DFT results

formula; case; method; remark; solution energy (taking up monoclinic ZrO2 and giving off monoclinic HfO2) [eV per Zr]; Δ(E_vac,near − E_vac,far) on doping (faces near to and far from the dopants) [eV]
slab model of the monoclinic HfO₂ (-111) surface (P21/c, free-standing, 6 cation layers); bare, doped with 1 Zr for Hf per 44 Å² cell, dopants in the outermost cation layer; PBEsol on r²SCAN+rVV10 geometries; not checked against measurements; -0.117; -0.05